First-principles data

Q: What does transition-state theory on ωB97M-V//r²SCAN+rVV10 give for the reaction O-[C3H9Si]* + SiH2I2 → O-SiH2I* + [C3H9Si]I at a full inhibitor layer of (dimethylamino)trimethylsilane (bound by SiMe3(NMe2) + H* → SiC3H9* + C2H7N; 2.8 per nm²) on OH-terminated amorphous SiO2 (4.1 OH nm⁻²) (surface cell area 1.45 nm², p = 10 Pa) (remark: not checked against measurements; one patch of a glass that a learned potential made; the slab has a lower form; with estimated vibrations)?
A: The log10 of the net rate per site in s⁻¹ at 250 °C, for this reaction in the absence of competing ones is -18.6, the log10 of the net rate per site in s⁻¹ at 400 °C, for this reaction in the absence of competing ones is -14.7 and the log10 of the net rate per site in s⁻¹ at 550 °C, for this reaction in the absence of competing ones is -12.2.

Q: What does r²SCAN+rVV10 give for the reaction Y(MeCp)3 → C18H20Y* + H* (by C-H scission, with the H going to the surface's N; Y(MeCp)3 = tris(methylcyclopentadienyl)yttrium) on clean TiN(100) surface (in-plane cell area 1.16 nm²)?
A: The transition-state Bader charge of the reacting Ti atom is 1.85 e, the transition-state Bader charge of the reacting N atom is -1.73 e, the transition-state Bader charge of the reacting C atom is -0.31 e and the transition-state Bader charge of the reacting H atom is 0.33 e.

Task: estimate the rev-vdW-DF2//r²SCAN+rVV10 result for the reaction HfCl4 → HfCl3* + Cl* at a full inhibitor layer of CF3C2H4SH (bound by CF3C2H4SH → C3H4SF3* + ½ H2; 6.1 per nm²) on pristine W(110) (in-plane cell area 1.48 nm²) (remark: not checked against measurements; a higher saddle may lie on the way; an inhibitor lifts off the surface, over an unknown barrier; from a constrained structure, not a true saddle; includes a rearrangement of the surface; the inhibitors move aside, over an unknown barrier; the top may be a constrained point on the way into the layer).
Answer: apparent activation energy relative to the separated reactants 2.84 eV and ΔE_TS = E_TS(with inhibitor) − E_TS(without inhibitor), best site on each surface 5.46 eV

Q: What does r²SCAN+rVV10 give for the reaction O-H* + ZrCl4 → O-ZrCl3* + HCl at a full inhibitor layer of aniline (bound by aniline + OH* → C6H6N* + H2O; 4.2 per nm²) on OH-terminated amorphous HfO2 (6.7 OH nm⁻²) (in-plane cell area 1.19 nm²) (remark: one patch of a glass that a learned potential made)?
A: The d(H–Cl) of the reacting pair at the TS is 1.45 Å, the smaller reactive Zr-O separation at the transition state is 2.11 Å, the longer of the two reacting Zr-O distances at the TS is 2.21 Å, the d(O–H) of the reacting pair at the TS is 1.32 Å and the d(Zr–Cl) of the reacting pair at the TS is 3.36 Å.